When the point defect H_i^{0} in ordered Sc0.5Al0.5N (P2/m) (24-atom cell, from the pure elements) is calculated with r2SCAN, the formation energy is 2.20 eV.
We ran r2SCAN on the (001) facet of RuRh5Al6 (Immm) (6.3 Å film) (remark: doubtful) and found that its density of states within about 0.2 eV of the Fermi level is 0.396 states/eV per atom.
We ran rev-vdW-DF2 on Hf2Ta2TeS3Se4 (Cm) and found that its formation energy is -1.11 eV/atom.
When Ni7GaAs2 (I4/mmm) is calculated with PBEsol, the density of states within about 0.2 eV of the Fermi level is 0.465 states/eV per atom, the shear modulus (Hill average) is 66.71 GPa, the Young's modulus (Hill average) is 178.8 GPa, the elastic constant C11 is 243.5 GPa, the elastic constant C12 is 147.9 GPa and the elastic constant C13 is 167.2 GPa.
We ran mBEEF on the (110) facet of Mg2NiAg (P4/mmm) (6.5 Å film) and found that its work function is 4.03 eV.
We ran AM05 on the (010) facet of Cs2K2OsO4 (C2/m) (6.4 Å film) and found that its ionization potential is 0.67 eV.
When MnReIr8 (P4/m) is calculated with WC, the magnetic moment is 0.26 μB/atom.
We ran r2SCAN on BaAg2SiSe2Te2 (C2) and found that its formation energy is -0.78 eV/atom.
When TaNb2C2 (R-3m) is calculated with PBEsol, the formation energy is -0.64 eV/atom.
When Cd substituting for In (site 2 of 4) in In4GaAlSb6 (C2) (1 in 12) is calculated with LDA (remark: doubtful: it includes the strain energy of another functional's geometry), the substitution energy is 0.09 eV.
We ran SCAN+rVV10 on MnRu2Al5 (I4/mmm) and found that its density of states within about 0.4 eV of the Fermi level is 0.337 states/eV per atom, its spin polarisation near the Fermi level is -44.00 % and its largest spin moment on one atom is 2.120 μB.
We ran PBEsol+D3(BJ) on the (10-10) facet of ordered InP0.5Sb0.5 (P-3m1) (6.9 Å film) (remark: doubtful: it includes the strain energy of another functional's geometry) and found that its surface energy is 0.89 J/m2.
We ran LDA on a (0001) slab of Co3Zn2Ge2 (about 13 Å thick (on the ordered crystal's own axes), with Hg for the outermost Zn) and found that its density of states within about 0.2 eV of the Fermi level is 0.707 states/eV per atom.
We ran HSE06 on Ca2Ag4Zn3Al (C222) (remark: doubtful) and found that its density of states within about 0.4 eV of the Fermi level is 0.343 states/eV per atom.
When Hf4GaGeC2 (P-6m2) is calculated with BEEF-vdW, the calculated band gap is 0.00 eV.
When the point defect Ir_Pt^{0} (next to 2 Ir and 10 Pt) in IrPt7 (Fm-3m) (32-atom cell, Pt-rich) is calculated with optB88-vdW (remark: doubtful: it includes the strain energy of another functional's geometry), the formation energy is -0.41 eV.